Simulation summary

Crystal	Case	Functional	Remark	Work function with the adsorbate [eV]
bare Ru(0001)	adsorbed product of the step SiH3* → SiH2* + H* (earlier: SiH4 dissociates at its bond to H), coverage 0.99 per nm²	r²SCAN on r²SCAN+rVV10 geometries	the product may have lower forms	4.91